DFT results

| compound | space group | case | method | result |
|---|---|---|---|---|
| ordered Cd₀.₂₅Zn₀.₇₅Se₀.₇₅Te₀.₂₅ | R3m, #160 | - | PBEsol | ρ 5.554 g cm⁻³; average nearest-neighbour interatomic distance 2.503 Å; unit-cell parameter a 8.299 Å; c-axis lattice parameter 10.12 Å; average distance from Zn to its 4 nearest neighbors 2.503 Å |
| Sc₄ZnS₂ | P2₁/m, #11 | N substitutional on S, substituted fraction x = 1/8 | PBEsol | near-Fermi-level density of states (DOS, window half-width ≈ 0.4 eV) 0.638 states/eV per atom |
| CaAgF₃ | R3c, #161 | neutral Ag-on-Ca antisite, vs. pure elements, 30 atoms/cell | PET-OMat-S (machine-learned potential) | energy of formation 8.23 eV |
| CoFe | Pm-3m | (110) surface, 7.9 Å film | r²SCAN | surface energy γ 2.68 J/m2 |